HfSeH2 (R3m, #160); PET-OMAD-S (machine-learned potential); C44: 77.82 GPa; Poisson's ratio from the Hill-averaged bulk and shear moduli: 0.195; isotropic aggregate VP: 5.200 km/s; transverse acoustic velocity vT in polycrystalline form: 3.200 km/s; Debye temperature ΘD from the average sound velocity: 464.5 K